Computed values

α-quartz GeO2 by vdW-DF2 => formation energy -1.63 eV/atom; vs experimental value: formation enthalpy -551 kJ/mol (hexagonal, 298 K)
tetragonal KN3 by PBEsol (remark: of the electrons alone, at long wavelengths) => refractive index 1.61, birefringence 0.238; vs experimental value: size of the birefringence 0.14 (at 589 nm, approximate value)
B2 CsBr by r2SCAN+rVV10 => static dielectric constant 6.4; vs experimental value: static permittivity 6.51 (298 K, at 1 MHz)
Ba2SmInSe5 [Cmc21], on the r2SCAN+rVV10 structure by mTASK (remark: 4f levels left out) => calculated least direct gap 2.47 eV